First-principles data

With r2SCAN+rVV10, we obtain for BaNaNbS4 (P21/c) an energy above hull of 0.0 meV/atom, a cohesive energy of 4.83 eV/atom and a density of 3.44 g/cm³.

Calculations on BiNbO6Ra2 (R-3) with r2SCAN yield an energy above hull of 0.0 meV/atom, a cohesive energy of 5.51 eV/atom, a density of 8.65 g/cm³ and a formation energy with spin-orbit coupling of -2.585 eV/atom.